Task: estimate the DFT-HSE06 result for Cr substituting for Nb (site 1 of 2) in NbS3-I (space group P-1) (1 in 8) (remark: doubtful: it includes the strain energy of another functional's geometry).
Answer: energy of substitution 1.73 eV